Computed values

compound  system  functional  remark  result
gaseous YBr3  name: yttrium tribromide  ωB97M-V without VV10//ωB97X-D3(BJ)  not checked against measurements  mean static electronic polarizability 15.4 Å³
amorphous W50Si20N30  without spin, neighbours within 0.45 Å of the summed covalent radii  r²SCAN  a learned potential made the glass  mean N-Si distance 1.80 Å; mean Si-Si distance 2.51 Å; mean N-W distance 2.11 Å; mean Si-W distance 2.68 Å; mean W-W distance 3.03 Å
dissociation of adsorbed BH3 into adsorbed BH2 and H on Rh(211)  -  harmonic transition-state theory on rev-vdW-DF2  this method missed its lab check on barriers  log10 of the forward rate constant in s⁻¹ (200 °C) 11.9; log10 of the forward rate constant in s⁻¹ (300 °C) 12.2; log10 of the forward rate constant in s⁻¹ (400 °C) 12.5; log10 of the backward rate constant in s⁻¹ (300 °C, per site at unit coverages) 7.2; log10 of the reaction probability per collision from the gas (300 °C) 0.0
H-passivated Ge(110)  reaction SiHSiH3(g) + H* → SiH2(SiH3)* (insertion in a surface bond) at a surface Ge atom, surface supercell of 1.36 nm²  r2SCAN+rVV10  -  length of the new Si-Ge bond in the product 2.39 Å; length of the new Si-H bond in the product 1.49 Å